{"compound": "magnesium chromium selenide (MgCr2Se4)", "space_group": "No. 227", "method": "GGA-PBE", "total magnetic moment per atom [μB per atom]": 0.86}
{"compound": "(110) intermetallic IrCoNiCu surface", "space_group": "No. 25", "system": "film thickness 4.2 Å", "method": "GGA-PBE", "total magnetic moment per atom [μB per atom]": 0.77}
{"compound": "NiPS3", "system": "2D form", "method": "optB86b-vdW", "remark": "not the ground state", "total magnetic moment per atom [μB per atom]": 0.39}
{"compound": "Fe", "system": "thin film exposing the (001) face, thickness ≈ 7 Å", "method": "GGA-PBEsol", "total magnetic moment per atom [μB per atom]": 2.65}